First-principles data

At the r2SCAN+rVV10 level, a Cl atom (in ClH2Si; bonded to Si) of reacted SiH2Cl2 (split into ClFH2Si (with F from the slab, with no bond to the surface) and Cl (on Al)) on AlN(10-10), with one F on each top Al and one H on each top N (at a coverage of 1.08/nm²) (remark: other products may be lower) shows a bond length Cl-Si of 2.04 Å and a height above the adsorbate-free surface's top heavy atom of 1.9 Å.
At the r2SCAN+rVV10 level, a Cl atom (in Cl3Si; bonded to Si, and to Pt of the surface) of reacted SiHCl3 (split into Cl3Si (on Pt) and H (on Pt)) on pristine Pt(111) (at a coverage of 0.94/nm²) (remark: other products may be lower) shows a bond length Cl-Si of 2.11 Å, a bond length Cl-Pt (to the surface) of 2.71 Å and a height above the adsorbate-free surface's top heavy atom of 2.7 Å.
According to r2SCAN+rVV10, a Cl atom (in ClH3NSi; bonded to Si) of the adsorbed product of the step O-SiHCl2* + NH3 → O-SiHCl(NH2)* + HCl (earlier: SiHCl3 binds at O-H and loses Cl as HCl) on α-cristobalite SiO₂ (101) with silanol number αOH = 4.9 nm⁻² (single silanols) (at a coverage of 0.61/nm²) (remark: the product may have lower forms) has a bond length Cl-Si of 2.06 Å and a height above the adsorbate-free surface's top heavy atom of 2.1 Å.
According to r2SCAN+rVV10, a Cl atom (bonded to Si of the surface) of reacted SiCl4 (split into Cl3Si (on C and Si) and Cl (on Si)) on bare 4H-SiC(112̄0) (at a coverage of 0.93/nm²) (remark: other products may be lower) has a bond length Cl-Si (to the surface) of 2.07 Å and a height above the adsorbate-free surface's top heavy atom of 1.8 Å.
According to r2SCAN+rVV10, a Cl atom (in Cl2Si; bonded to Si; one of 2 alike) of reacted SiCl2 (turned into Cl3Si (with Cl from the slab, on Si)) on Cl–Si(100)(2×1) with one Si–Cl bond per dimer atom (at a coverage of 0.85/nm²) (remark: other products may be lower) has a bond length Cl-Si of 2.03 Å and a height above the adsorbate-free surface's top heavy atom of 1.5 Å.
At the r2SCAN+rVV10 level, a Cl atom (bonded to Si, and to Zr of the surface) of intact adsorbed SiH2Cl2 on bare (1̄11) surface of monoclinic ZrO₂ (at a coverage of 0.75/nm²) (remark: at best metastable, as a reacted form is lower) shows a bond length Cl-Si of 2.20 Å, a bond length Cl-Zr (to the surface) of 2.86 Å and a height above the adsorbate-free surface's top heavy atom of 1.4 Å.
At the r2SCAN+rVV10 level, a Cl atom (bonded to Si; accepting an H bond from O; one of 2 alike) of intact adsorbed Si2Cl6 on amorphous HfO₂ with 6.7 OH groups/nm² (at a coverage of 0.84/nm²) (remark: one small patch, and a learned potential made the glass; at best metastable, as a reacted form is lower) shows a bond length Cl-Si of 2.29 Å, a hydrogen-bond length from H to its acceptor (accepted from O) of 2.15 Å and a height above the adsorbate-free surface's top heavy atom of 0.3 Å.
According to r2SCAN+rVV10, a Cl atom (bonded to Si, and to In of the surface) of intact adsorbed SiMe3Cl on bare InP(110) (coverage 0.68 per nm²) has a bond length Cl-Si of 2.13 Å, a bond length Cl-In (to the surface) of 2.82 Å and a height above the adsorbate-free surface's top heavy atom of 1.6 Å.